Computed values

Crystal  Case  Theory  Average Bi-O bond distance [Å]  Average Bi-N bond distance [Å]  Closest intermolecular O···H contact [Å]  Closest intermolecular F···H contact [Å]  Closest intermolecular C···H contact [Å]  Closest intermolecular Bi···F contact [Å]
solid Bi(C3HF6O)3(py)2 (C3HF6O has SMILES [O-]C(C(F)(F)F)C(F)(F)F)  molecular crystal, P32, Z = 3 (primitive cell)  rev-vdW-DF2  2.196  2.602  2.30  2.40  2.74  3.44